r2SCAN+rVV10 run on (001)-oriented C₆H₇BrN₂O₃Pb surface [P2₁/c], H termination above 2 H (out of H₂N), N (out of H₂N), C and C finished: out-of-plane displacement of outer hydrogen atoms (positive away from the slab centre) = -0.28 Å
r2SCAN meta-GGA run on SnAuHo [F4̄3m], V_Sn⁰ center, Sn-rich chemical potentials (remark: ends as Au on Sn's site beside a vacancy of Au) finished: unrelaxed defect formation energy = 3.84 eV, change in total magnetic moment excluding 4f moments = 0.0 Bohr magnetons
r2SCAN+rVV10 with HSE06 band edges run on AlGaSb₂ [P4̄m2], Mg_Ga center, at the chemical potential limit most favorable to the defect finished: energy of formation for net charge 0 with the electron chemical potential at the VBM = 0.84 eV, energy of formation for net charge -1 with the electron chemical potential at the VBM = 0.86 eV
HSE06 hybrid DFT run on Cu2CdSnTe4 [I-42m], (001) surface, ending in half a plane of Cu over 2 Te, from the bulk band edges finished: electron affinity χ = 4.27 eV
r2SCAN meta-GGA run on (103)-oriented Ni₂YGe₂ surface [I4/mmm], Ni termination above Ge finished: average surface stress (fxx + fyy)/2 (positive in tension) = 1.1 N/m
r2SCAN+rVV10 run on 1T-VS2 [P-3m1], neutral V vacancy, V-rich finished: unrelaxed defect formation energy = 5.64 eV, total moment difference (final − initial) = -2.8 Bohr magnetons
HSE06 hybrid DFT run on AlN, O_N center finished: metastable (+/0) defect level above the top of the valence band = 5.31 eV, metastable (+/0) defect level below the bottom of the conduction band = 0.29 eV, metastable (0/-) defect level above the top of the valence band = 4.97 eV, metastable (0/-) defect level below the bottom of the conduction band = 0.62 eV
r2SCAN+rVV10 run on BaGdAuSe3 [Cmcm], (130) surface, ending in Au over BaSe, from the bulk band edges finished: electron affinity χ = 2.68 eV
r2SCAN meta-GGA run on (112̄1)-oriented FeScGe surface [P6̄2m], 2 Ge termination above 2 Sc finished: electron work function = 4.29 eV
r2SCAN with HSE06 band edges run on LiBeN [P21/c], Be vacancy finished: (-/2-) defect level above the top of the valence band = 2.14 eV, (-/2-) defect level below the bottom of the conduction band = 1.76 eV
r2SCAN meta-GGA run on Cu₅Si₂S₇ [Cc], V_S⁰ center, under S-rich growth conditions, 4a site at x = 0.04, y = 0.33, z = 0.8 finished: unrelaxed defect formation energy = 3.47 eV, total moment difference (final − initial) = 0.0 Bohr magnetons
r2SCAN meta-GGA run on (112̄)-oriented Y₆As₃PSe₂ surface [C2/m], Y₆As₃PSe₂ termination above Y₆As₃PSe₂ finished: electron work function = 3.02 eV